{"compound": "amorphous InGaZnO4 (cooled at 3 K/ps)", "system": "Zn atom (bonded to 5 O at 1.97 to 2.34 Å), defect-free, quenched sample 7", "method": "HSE06 on r2SCAN geometries", "remark": "such values missed their lab check; a learned potential made the glass", "⁶⁷Zn NQCC (C_Q) [MHz]": 8.5}
{"compound": "a-InGaZnO (In:Ga:Zn = 2:1:2)", "system": "Zn atom (bonded to 4 O at 1.94 to 2.04 Å), defect-free, quenched sample 4", "method": "LAK on r2SCAN geometries", "remark": "such values missed their lab check; a learned potential made the glass", "⁶⁷Zn NQCC (C_Q) [MHz]": -16.5}
{"compound": "a-InGaZnO (In:Ga:Zn = 1:3:6)", "system": "Zn atom (bonded to 4 O; 3.65 Å from the defect) at an O vacancy holding one H (charge +1; as H on metal; the missing O was bonded to 1 In and 2 Zn; nearest metals Zn at 1.9 Å, In at 2.1 Å, Zn at 2.4 Å, Zn at 3.0 Å and Zn at 3.0 Å)", "method": "DFT (r2SCAN)", "remark": "such values missed their lab check; a learned potential made the glass", "⁶⁷Zn NQCC (C_Q) [MHz]": 24.8, "electric field gradient asymmetry parameter": 0.74}
{"compound": "a-InGaZnO (In:Ga:Zn = 4:2:3)", "system": "Zn atom (bonded to 4 O; 3.42 Å from the defect) at interstitial H (charge -1; as a hydroxyl; nearest metals In at 2.4 Å, In at 2.5 Å, Ga at 2.9 Å, Ga at 2.9 Å and In at 3.1 Å)", "method": "HSE06 on r2SCAN geometries", "remark": "such values missed their lab check; a learned potential made the glass; it may ionize in a larger cell; metals trap two of the electrons, and in HSE06 such forms are almost never as stable as charge +1; includes a lasting rearrangement of the glass; the sign means little, as η is near 1", "⁶⁷Zn NQCC (C_Q) [MHz]": -26.9}